Calculated properties

trigonal strontium metatantalate (space group P$\bar{3}$1m, no. 162) by hybrid DFT (HSE06) -> theoretical band gap 6.05 eV [measured: SrTa2O6 (orthorhombic, Pnma): band gap = 4.4 eV]
orthorhombic sodium trithiophosphate (space group Cmc2$_{1}$, no. 36) by hybrid DFT (HSE06) -> theoretical band gap 4.14 eV
trigonal Y$_{2}$Zn$_{3}$P$_{4}$ (space group P3m1, no. 156) by DFT (r2SCAN) -> theoretical band gap 0.00 eV
NaZr2Se3Br3 (space group P31m) by hybrid DFT (HSE06) -> theoretical band gap 3.04 eV
cubic potassium auride (space group Fm$\bar{3}$m, no. 225) by hybrid DFT (HSE06) -> theoretical band gap 2.62 eV
tetragonal CsGa$_{2}$F$_{7}$ (space group P4/mmm, no. 123) by hybrid DFT (HSE06) -> theoretical band gap 7.33 eV
rhombohedral scandium oxychloride (space group R$\bar{3}$m, no. 166) by hybrid DFT (HSE06) -> theoretical band gap 5.16 eV
orthorhombic sodium bismuthate(V) (space group Cmcm, no. 63) by DFT (r2SCAN) -> theoretical band gap 0.89 eV [measured: NaBiO3 (R-3): band gap = 2.53 eV]
LiBe3AlS5 (space group P21) by DFT (r2SCAN) -> theoretical band gap 4.34 eV
brucite (magnesium dihydroxide) by HSE06+D3 -> theoretical band gap 6.56 eV
monoclinic PdZrCl$_{8}$ (space group P2, no. 3) by HSE06+D3 -> theoretical band gap 2.39 eV
TlAgTe (space group Pnma) by HSE06 with spin-orbit coupling -> theoretical band gap 0.84 eV